Calculated properties

compound  symmetry  method  L* value  CIE 1976 a* coordinate  CIELAB b* (+ yellow, − blue)  C*_ab
In3AgLa2  #156  r2SCAN  82  -6  7  9